{"compound": "Y2Ga2AlInN6", "space_group": "P1", "system": "+1.5% uniaxial strain along [001], other dimensions held", "method": "LDA", "harmonic mean of the directional hole effective masses [m_e]": 1.605, "E_strain [meV/atom]": 2.069, "uniaxial stress (+ tensile, − compressive) [GPa]": 3.510}
{"compound": "bismuth selenochloride", "space_group": "Pnma, no. 62", "method": "GLLB-SC", "harmonic mean of the directional hole effective masses [m_e]": 1.267}
{"compound": "Ga3AlIn2N6", "space_group": "P31m", "system": "+1.5% uniaxial strain along [1-100]", "method": "PBEsol", "harmonic mean of the directional hole effective masses [m_e]": 0.368, "E_strain [meV/atom]": 1.972, "uniaxial stress (+ tensile, − compressive) [GPa]": 3.371}
{"compound": "CsRbPdBr5Cl", "space_group": "Imm2, no. 44", "method": "LDA", "remark": "doubtful", "harmonic mean of the directional hole effective masses [m_e]": 1.120}